First-principles data

Compound, Symmetry, Method, Resistivity at 300 K of a square wire 8 nm wide [μΩ cm]
LiBaSrAu, Pmmn, GGA-PBEsol, 48.1
TcRh3, P63/mmc, GGA-PBEsol, 12.4